Calculated properties

KAg2OsCl8 (P-1) by r2SCAN+rVV10 → electron density of states mass 5.2 m_e, effective density of conduction states at 300 K 3e+20 per cm³, distance to the next conduction band of its spin 0.02 eV, hole mass 3.8 m_e, hole density of states mass 4.2 m_e, effective density of valence states at 300 K 2.1e+20 per cm³
Rb2PbZr3O8 (R3m) by r2SCAN → electron density of states mass 5.1 m_e, effective density of conduction states at 300 K 2.9e+20 per cm³, distance to the next conduction band 0.00 eV, hole mass 3.3 m_e, hole density of states mass 9.0 m_e, effective density of valence states at 300 K 6.7e+20 per cm³
LaY3Te6 (P2_1/m) by r2SCAN+rVV10 → electron density of states mass 1.2 m_e, effective density of conduction states at 300 K 3.2e+19 per cm³, distance to the next conduction band 0.27 eV, hole mass 0.46 m_e, hole density of states mass 0.61 m_e, effective density of valence states at 300 K 1.2e+19 per cm³
SiSeS (C2/m) by r2SCAN+rVV10 → electron density of states mass 1.5 m_e, effective density of conduction states at 300 K 4.6e+19 per cm³, distance to the next conduction band 1.15 eV, hole mass 1.6 m_e, hole density of states mass 2.7 m_e, effective density of valence states at 300 K 1.1e+20 per cm³
Rb3Pr2HoTe6 (C2/m) by r2SCAN+rVV10 → electron density of states mass 1.3 m_e, effective density of conduction states at 300 K 3.9e+19 per cm³, distance to the next conduction band 0.18 eV, hole mass 0.55 m_e, hole density of states mass 1.0 m_e, effective density of valence states at 300 K 2.7e+19 per cm³
Na2AgTiF8 (Cmmm) by r2SCAN → electron density of states mass 16 m_e, effective density of conduction states at 300 K 1.7e+21 per cm³, distance to the next conduction band of its spin 2.23 eV, hole mass 18 m_e, hole density of states mass 16 m_e, effective density of valence states at 300 K 1.6e+21 per cm³
Ac(CN2)F (Cmcm) by r2SCAN → electron density of states mass 0.83 m_e, effective density of conduction states at 300 K 1.9e+19 per cm³, distance to the next conduction band 1.10 eV, hole mass 0.92 m_e, hole density of states mass 1.0 m_e, effective density of valence states at 300 K 2.7e+19 per cm³
Zn2V4O9 (P-1) by r2SCAN+U → electron density of states mass 4.9 m_e, effective density of conduction states at 300 K 2.7e+20 per cm³, distance to the next conduction band of its spin 0.01 eV, distance to the conduction bottom of the other spin 1.22 eV, hole mass 2.4 m_e, hole density of states mass 2.5 m_e